crystal	symmetry	theory	electron effective mass [electron masses]	experimental value
GdWO4Br	P-1	DFT (r2SCAN)	3.30	-
B3 ZnO	-	DFT (r2SCAN)	0.20	ZnO (wurtzite, P63mc): electron mass 0.27 m_e
Ho2 Rb3 S6 Y1	C2/m, No. 12	r2SCAN+rVV10	0.54	-
Ho1 Na2 Nd1 O4	I-4m2, No. 119	DFT (r2SCAN)	0.41	-
C$_{14}$H$_{20}$N$_2$O$_{10}$	P-1, No. 2	r2SCAN+rVV10	8.40	-
Hg1 K2 Si1 Te4	I-42m, No. 121	r2SCAN+rVV10	0.33	-
In1 S2 Sc1	R3m, No. 160	DFT (r2SCAN)	0.41	-
Ba2 Br1 N1	R3m, No. 160	r2SCAN+rVV10	0.71	-
RbAu4TlP2	I-4	r2SCAN+rVV10	0.58	-
F4 Ge1 Sr1	P4/nmm, No. 129	r2SCAN+rVV10	0.80	-
Ca3HgCl8	R-3m	r2SCAN+rVV10	0.56	-
Cl8 H2 Ir1 Tl1	P-1, No. 2	r2SCAN+rVV10	3.00	-